DFT (PBE) gives PtPdLuTm (#216) a density of 13.12 g/cm³, an energy above competing phases of 19 meV/atom and a states at Fermi level of 0.54 per eV per atom.
DFT (r2SCAN) predicts that W2CoNiSi2 (Cmcm) (no spin) has a volume of 12 Å³/atom.
DD-r2SCANH predicts that CaO2 (I4/mmm) has an excess of the least direct gap over the band gap by DD-r2SCANH of 0.00 eV.
r2SCAN+rVV10 predicts that CsLiCd3Te4 (R3m) has a density of 5.25 g/cm³, an energy above competing phases of 46 meV/atom and a cohesive energy of 2.60 eV/atom.
r2SCAN+U predicts that VInO$_3$ (#9) has a calculated band gap of 1.3 eV.
r2SCAN+rVV10 predicts that antimony(III) chloride (#62) has a volume of 28 Å³/atom.
r2SCAN+U predicts that Co$_2$LiF$_5$ (#141) has an energy of formation of -2.5 eV/atom.
r2SCAN+D4 predicts that P4O6F6 (R3) has a volume of 20 Å³/atom.
DFT (r2SCAN) gives Mn$_2$CuTl$_3$S$_4$ (#8) a largest altermagnetic splitting of 0.30 eV, a mean altermagnetic splitting of 0.053 eV and a lead of the best altermagnetic order over the best other of 0.8 meV per magnetic atom.
DFT (r2SCAN) gives BeRe$_2$Si$_3$ (#109) a calculated band gap of 0.1 eV.
DFT (r2SCAN) predicts that MgHgSe$_2$O$_6$ (#14) has a volume of 14 Å³/atom.
DFT (r2SCAN) gives Al$_4$Ni$_2$CoFe (#123) a density of 5.99 g/cm³, an energy above competing phases of 10 meV/atom, a cohesive energy of 4.67 eV/atom and a states at Fermi level of 0.27 per eV per atom.
DFT (r2SCAN) gives Be$_2$Li$_3$B (#166) (without spin polarization) a shear modulus of 22 GPa and a Young's modulus of 54 GPa.
DFT (r2SCAN) gives TiLiF$_3$ (#221) a density of 3.88 g/cm³ and a cohesive energy of 4.57 eV/atom.
r2SCAN+rVV10 gives YMoI4Br2 (C2) (remark: the magnetic order is undecided) a net moment of 0.4 μB/atom.
hybrid DFT (HSE06) gives CF-type monocalcium aluminate a net moment of 0.0 μB/atom.
DFT (r2SCAN) gives lead metavanadate (#62) a density of 5.89 g/cm³, an energy above competing phases of 10 meV/atom and a cohesive energy of 5.54 eV/atom. In experiments on it, the density is 5.88 g/cm³.
r2SCAN+rVV10 predicts that BaN2 (I4/mmm) has an energy of formation of -0.7 eV/atom. Experiment gives BaN2 (C2/c) a formation enthalpy of -41 kcal/mol (298 K).
r2SCAN+rVV10 gives Nb$_2$CBr$_2$ (#166) an energy of formation of -0.9 eV/atom.
DFT (r2SCAN) gives RbLi2BO3 (R32) an energy of formation of -2.2 eV/atom.
DFT (r2SCAN) gives Pt$_2$IrV (#123) (without spin polarization) an energy of formation of -0.4 eV/atom.
hybrid DFT (HSE06) predicts that PtRb$_2$As$_2$ (#63) has a calculated least direct gap of 1.38 eV and a density of 5.45 g/cm³.
DFT (PBE) predicts that rock-salt LaO (Fm-3m) has an energy of formation of -2.8 eV/atom.
DFT (r2SCAN) predicts that Be$_8$Ni$_9$Y$_2$ (#166) has an energy of formation of -0.3 eV/atom.